Calculated properties

- amorphous InGaZnO4 cooled from the melt at 3 K/ps, Ga atom (bonded to 5 O; 3.95 Å from the defect) at an O vacancy (charge +2; the missing O was bonded to 1 In, 1 Ga and 1 Zn; nearest metals Zn at 2.3 Å, Zn at 2.8 Å, Ga at 3.0 Å, Ga at 3.0 Å and In at 3.2 Å): r²SCAN (remark: such values missed their lab check; a learned potential made the glass) ⁷¹Ga NMR quadrupolar coupling parameter C_Q -12.1 MHz, electric-field-gradient (EFG) asymmetry η 0.65